Calculated properties

1. a 6-atom Pd cluster on α-cristobalite SiO2(101) with 2.4 OSiMe3 and 2.4 OH per nm², unreacted with the surface: r2SCAN+rVV10 (remark: this method missed its lab check; may include a change of the surface itself; an atom lies within the surface; the flat form may be barely stable, or a saddle; the flat form isn't level) heaped or upright minus flat-lying energy difference -3.93 eV
2. a 4-atom Pd cluster on bare Si(100), with buckled dimers (p(2×2)), unreacted with the surface: HSE06+D3(BJ)//r2SCAN+rVV10 (remark: the same calculation in r2SCAN+rVV10 missed its lab check; an atom lies within the surface; rests on an intact structure that is metastable against reacting with the surface; the flat form isn't level) heaped or upright minus flat-lying energy difference 0.86 eV
3. Al_4 cluster on TiN(111) with NH at 100% of the next-layer N sites, unreacted on the surface: r2SCAN+rVV10 (remark: this method missed its lab check; rests on an intact structure that is metastable against reacting with the surface; an idealized termination) heaped or upright minus flat-lying energy difference -0.63 eV
4. Mg4 cluster adsorbed on the clean (-111) surface of monoclinic HfO2, unreacted on the surface: r2SCAN+rVV10 (remark: this method missed its lab check; the flat form isn't level) heaped or upright minus flat-lying energy difference 0.28 eV